{"formula": "TiNbO4", "sg": "Cmmm", "xc": "HSE06", "mean atomic volume [Å³/atom]": 11.0}